First-principles data

(112̄0) Cu₅AgCo surface (#160), 6.5-Å-thick slab; r2SCAN meta-GGA; average nearest-neighbour interatomic distance 2.450 Å; distance between the top and bottom atomic planes of the slab 5.935 Å; minimum nearest-neighbour distance 2.267 Å
ordered Ba₀.₅Ca₀.₅AuSb (#164), neutral Ba vacancy (VBa), 24-atom host supercell; r2SCAN meta-GGA; mean radial displacement of the defect's first coordination shell (positive outward) -0.015 Å; maximum change in position of a host atom 0.087 Å
Ti4Ru2NiAl9 (P4mm); HSE12s; mean density of states in a window of roughly ±0.4 eV centred on E_F 0.498 states/eV per atom
Ga₄Co₂Hf₃ (#143), neutral Co vacancy (VCo) (next to 6 Ga and 3 Hf), 27-atom host supercell; HISS; mean density of states in a window of roughly ±0.4 eV centred on E_F 0.320 states/eV per atom
LaRhSn (P-62m); r2SCAN meta-GGA; mean density of states in a window of roughly ±0.2 eV centred on E_F 0.702 states/eV per atom
WNbPt2 (C2/m); r2SCAN meta-GGA; volume per atom 15.7 A^3/atom
AlRh₃ (#139); DFT (PBEsol); mean density of states in a window of roughly ±0.4 eV centred on E_F 0.865 states/eV per atom
Ga4Al3Sb7 (R3), neutral Sb vacancy (next to 3 Al and 1 Ga), 28-atom cell, from the pure elements; SCAN+rVV10 (remark: doubtful: it includes the strain energy of another functional's geometry); formation energy E_f 3.67 eV
AuCsS (#63); DFT-LDA; volume per atom 30.4 A^3/atom
PtTe, film, in (101) orientation,, thickness ~14 Å, S replacing the outermost Te atoms; r2SCAN meta-GGA; calculated smallest valence-to-conduction band gap at the same k-point 0.746 eV
Ga4NAs2Sb (I-42m), Ge substituting for N, 1 in 4; DFT-LDA (remark: doubtful: it includes the strain energy of another functional's geometry); ΔE_sub 1.57 eV
SnMnSb₂O₈ (#65), neutral Sb vacancy (VSb), 24-atom host supercell, chemical potentials taken from the elemental phases; HSE06 hybrid DFT (remark: not the ground state; doubtful: it includes the strain energy of another functional's geometry); formation energy E_f 9.05 eV